Crystal & Space group & System & Functional & Calculated energy band gap [eV] & observed \\
\hline
anatase-type ZrO2 & I41/amd & - & GW (G₀W₀@PBE) & 5.65 & ZrO2 (phase not stated): band gap = 5.8 eV \\
Fe4ZnB4Si & Cmmm & no spin & LAK & 0.00 & - \\
InGa4AlN6 & Cm & +2% uniaxial strain along [100] & HSE06@PBE & 2.81 & - \\
vacancy-ordered double perovskite caesium hafnium iodide & - & - & PBEsol & 2.02 & - \\
CsGeI2Br & Pmmm & at 2 gigapascals & HSEsol & 1.86 & - \\
Ag5NiSn2 & Pmm2 & [001]–[010] shear strain: +4.5% & PBE & 0.00 & - \\
ordered Mg2ZrSn0.5Si0.5N4 & P1 & cell parameters taken from Mg4Ge2SnSiN8 & HSE06@PBE & 3.96 & - \\
VAlO3 & R3c & spin polarization neglected & PBE & 0.00 & - \\